Within DFT-r2SCAN, a S substitutional on O in α-quartz SiO2 (global-minimum configuration found for each charge state) (remark: the supercell may bias an open shell's anisotropy; not checked against measurements) is found to have a lowest principal value of the force dipole tensor at defect charge q = +1, Fermi level at the top of the valence band (positive when it dilates the crystal) of 0.2 eV, a P2 (principal elastic dipole components ordered P1 ≤ P2 ≤ P3, positive = expansive), q = +1, EF = E_VBM of 1.7 eV and a P1 in the +1 charge state for EF = Ev (elastic dipole principal values ordered P1 ≥ P2 ≥ P3, positive for dilatation of the crystal) of 6.9 eV.